crystal & system & theory & remark & result \\
\hline
low-density a-InGaZnO4 (ρ = 5.53 g/cm³) & Ga atom (bonded to 4 O at 1.81 to 1.93 Å), defect-free, melt-quenched sample 3 & HSE06 on r2SCAN geometries & such values missed their lab check; a learned potential made the glass & ⁷¹Ga NMR quadrupolar coupling parameter C_Q -25.3 MHz \\
amorphous oxide of In and Ga in the atomic ratio 1:5 & Ga atom (bonded to 5 O; to 6 O without the defect; 2.30 Å from the defect) at an O vacancy (charge 0; the missing O was bonded to 3 Ga; nearest metals Ga at 1.4 Å, Ga at 1.5 Å, Ga at 2.3 Å, Ga at 2.7 Å and Ga at 3.4 Å) & r²SCAN & such values missed their lab check; a learned potential made the glass; includes a lasting rearrangement of the glass & ⁷¹Ga NMR quadrupolar coupling parameter C_Q -18.2 MHz; electric field gradient asymmetry parameter 0.71 \\
a-Ga2O3 & Ga atom (bonded to 4 O; to 5 O without the defect; 2.23 Å from the defect) at an O vacancy holding one H (charge +1; as H on metal; the missing O was bonded to 4 Ga; nearest metals Ga at 1.8 Å, Ga at 2.1 Å, Ga at 2.2 Å, Ga at 2.3 Å and Ga at 3.4 Å) & r²SCAN & such values missed their lab check; a learned potential made the glass & ⁷¹Ga NMR quadrupolar coupling parameter C_Q -16.9 MHz; electric field gradient asymmetry parameter 0.58 \\
amorphous Ga-Zn oxide (Ga:Zn = 5:1) & Ga atom (bonded to 4 O; 3.75 Å from the defect) at an O vacancy holding one H (charge -1; as H on metal; the missing O was bonded to 3 Ga; nearest metals Ga at 1.3 Å, Ga at 2.0 Å, Ga at 2.4 Å, Ga at 3.0 Å and Ga at 3.5 Å) & r²SCAN & such values missed their lab check; a learned potential made the glass; metals trap two of the electrons, and in HSE06 such forms are almost never as stable as charge +1 & ⁷¹Ga NMR quadrupolar coupling parameter C_Q -8.5 MHz; electric field gradient asymmetry parameter 0.68 \\
a-In–Ga–Zn–O with cation ratio In:Ga:Zn = 1:2:1 & Ga atom (bonded to 4 O at 1.80 to 1.93 Å) (the higher in coupling of 2 such), defect-free, melt-quenched sample 3 & HSE06 on r2SCAN geometries & such values missed their lab check; a learned potential made the glass & ⁷¹Ga NMR quadrupolar coupling parameter C_Q 17.4 MHz \\